Computed values

## Al–Sn pair (neutral atoms, isolated), lowest state identified, spin-unrestricted SCF
scalar-relativistic r2SCAN results
net number of unpaired spins (0.6 Å apart): 1
net number of unpaired spins (0.7 Å apart): 1
net number of unpaired spins (0.8 Å apart): 1
net number of unpaired spins (0.9 Å apart): 1
net number of unpaired spins (1 Å apart): 1
net number of unpaired spins (1.1 Å apart): 1

## monoclinic hafnium oxide, Li incorporated on the Hf sublattice, charge -2, spin 1/2, about C1 symmetry, nucleus: O with 3 Hf at 2.04 to 2.18 Å, 2.73 Å from the atom with the most spin
PBEsol on HSE06 geometries results
remark: this charge is never the stable one
isotropic ¹⁷O hyperfine coupling a: -7.06 MHz
axial ¹⁷O hyperfine coupling b (A∥ = a + 2b): -10.3 MHz
quadrupole coupling eQVzz/h of ¹⁷O: 1.09 MHz
net spin on the atom (in its Voronoi cell): 0.064 electrons

## InGaZnO4 (amorphous, low density, 4.75 g/cm³), Ga atom (bonded to 4 O; 3.30 Å from the defect) at an O vacancy holding one H (charge -1; as H on metal; the missing O was bonded to 2 In and 1 Zn; nearest metals Zn at 1.8 Å, In at 2.3 Å, In at 2.3 Å, Ga at 3.2 Å and Ga at 3.7 Å)
LAK on r2SCAN geometries results
remark: such values missed their lab check; a learned potential made the glass; metals trap two of the electrons, and in HSE06 such forms are almost never as stable as charge +1
quadrupole coupling C_Q of ⁷¹Ga: 26.6 MHz

## IrAl (No. 221), freestanding 0.78 nm thick membrane with (111) surface orientation, made, 9 atomic planes, top and bottom surfaces terminated by aluminum
r²SCAN results
remark: not checked against measurements
excess energy over the bulk crystal (0 K, surplus atoms referred to Al metal): 0.333 eV/atom
excess energy per nominal surface area (0 K, surplus atoms referred to Al metal): 1.55 J/m²

## gaseous PdCl⁺, triplet, cation of: palladium monochloride
PBE0-D3(BJ)//ωB97X-D3(BJ) results
remark: the singlet is spin-contaminated, so the true gap is probably about twice this
electronic energy of the singlet relative to the triplet: 0.17 eV

## S_int inside the layer in free-standing Janus WSSe monolayer (2H phase)
r2SCAN+rVV10 + SOC results
remark: the same atoms are lower as another defect; such values missed their lab check
transition level above valence band (0/-1): 1.90 eV
transition level below conduction band (0/-1): -0.32 eV
transition level relative to the vacuum level (0/-1): -3.52 eV
transition level above valence band (-1/-2): 2.11 eV
transition level below conduction band (-1/-2): -0.53 eV
transition level relative to the vacuum level (-1/-2): -3.32 eV

## adsorbate-free Si(100) with buckled Si-Si dimers in a p(2×2) arrangement, N atom (in N2, which has no bond to the surface; bonded to N; one of 2 alike) of reacted N2O (split into N2 (with no bond to the surface) and O (on Si)), surface coverage 0.85 nm⁻²
HSE06 ΔSCF on r2SCAN+rVV10 geometries results
remark: not checked against measurements; other products may be lower; less sure, as electrons probably drifted into a level that the hole pulls down; a charge-transfer final state, so the main line may lie higher
core-level N 1s binding-energy shift (relative to N bonded to N in gaseous N2O): -2.28 eV

## disordered RuO2 on Ru(0001) with an OH density of 3.8 nm⁻² (ruthenium native-oxide model), inhibitor layer of (dimethylamino)trimethylsilane (bound by SiMe3(NMe2) + H* → SiC3H9* + C2H7N), slab cell with a surface area of 1.57 nm²
rev-vdW-DF2//r2SCAN+rVV10 results
remark: r2SCAN+rVV10 missed its lab check on layers' densities and losses; its electronic state is in doubt; one patch of a glass that a learned potential made
reaction energy per added molecule (from 0 to 0.6 per nm²): -0.94 eV
reaction energy per added molecule (from 0.6 to 1.3 per nm²): -0.96 eV
reaction energy per added molecule (from 1.3 to 1.9 per nm²): -0.88 eV
reaction energy per added molecule (from 1.9 to 2.5 per nm²): -0.46 eV
reaction energy per added molecule (from 2.5 to 3.2 per nm²): 0.93 eV

## reaction Mo((CH3)3CN)2Cl2* → Mo((CH3)3CN)2Cl* + Cl* on Mo(110)
harmonic transition-state theory on r2SCAN+rVV10//rev-vdW-DF2 results
remark: the same calculation in rev-vdW-DF2 missed its lab check on barriers; it probably has a faster way to split; an earlier saddle may be higher
log10 of the forward rate constant in s⁻¹ (200 °C): 11.7
log10 of the forward rate constant in s⁻¹ (300 °C): 11.7
log10 of the forward rate constant in s⁻¹ (400 °C): 11.8
log10 of the backward rate constant in s⁻¹ (300 °C, per site at unit coverages): 9.9
log10 of the reaction probability per collision from the gas (300 °C): 0.0

## amorphous In-Ga-Zn oxide (In:Ga:Zn = 1:3:6), Ga atom (neighbours O at 1.84, 1.86 and 1.86 Å; nearest metal Ga at 2.61 Å; 3.25 Å from the defect) with the most spin in its sphere at an O vacancy holding one H (charge 0; as H on metal; the missing O was bonded to 1 Ga and 3 Zn; nearest metals Zn at 1.5 Å, Ga at 2.1 Å, Zn at 2.6 Å, Zn at 3.1 Å and Ga at 3.2 Å)
HSE06 on r2SCAN geometries results
remark: a learned potential made the glass; this form is never the stable one in HSE06
net s spin on the atom (in its PAW sphere): 0.057 electrons
net p spin on the atom (in its PAW sphere): 0.099 electrons
net d spin on the atom (in its PAW sphere): 0.016 electrons

## [GeCl4(OH)(H2O)]⁻(aq), singlet state, octahedral geometry
ωB97M-V/SMD//B3LYP-D4 with no outer waters results
lowest Wiberg bond order from Ge to Cl: 0.61
highest Wiberg bond order from Ge to Cl: 0.69
Wiberg bond order from Ge to hydroxide: 0.67
Wiberg bond order from Ge to water: 0.26

## H⁻ production by DEA to gas-phase SiH2(NCO) with SiH(NCO) as the neutral fragment
CCSD(T)//ωB97X-D3(BJ) results
remark: not checked against measurements
thermochemical threshold energy at 0 K: 1.79 eV

## clean (0001) facet of Ru, reaction Hf(NMe2)4 → Hf(NMe2)3* + NMe2* (Hf(NMe2)4 = tetrakis(dimethylamido)hafnium) at a full inhibitor layer of ethanol (bound by EtOH → C2H5O* + ½ H2; 5.7 per nm²), 1.57 nm² slab cell, gas phase at 10 Pa
transition-state theory on rev-vdW-DF2//r2SCAN+rVV10 results
remark: not checked against measurements; from a constrained structure, not a true saddle; the final products' energy is unknown; the inhibitors move aside, over an unknown barrier; with estimated vibrations
log10 of the net rate per site in s⁻¹, ignoring competing reactions (150 °C): -34.4
log10 of the net rate per site in s⁻¹, ignoring competing reactions (250 °C): -29.1
log10 of the net rate per site in s⁻¹, ignoring competing reactions (350 °C): -25.5

## H2 adsorbed on Ir(111) precovered with 9.7 O per nm², 1.03 nm² cell
r2SCAN+rVV10//rev-vdW-DF2 results
remark: the same calculation in rev-vdW-DF2 missed its lab check on clean surfaces; the search may have missed a lower arrangement of the layer
adsorption energy (negative if bound): -0.08 eV
change in adsorption energy from the clean surface (positive if weaker): -0.02 eV

## parallel bilayer of BN midway between Ab Bc and Ab Ca stacking, strain: +1% biaxial, stacking order: bottom → top, anions: uppercase
rev-vdW-DF2 results
remark: not checked against measurements; sensitive to the choice of valence shells
energy relative to Ab Bc stacking: 4.36 meV per unit cell
interlayer spacing between the facing atomic planes: 3.325 Å

## the gas-phase dissociative electron attachment e⁻ + Cu(PMe3) → Cu⁻ + PMe3
B2GP-PLYP-D3(BJ)//ωB97X-D3(BJ) results
remark: not checked against measurements
thermochemical threshold energy at 0 K: -0.17 eV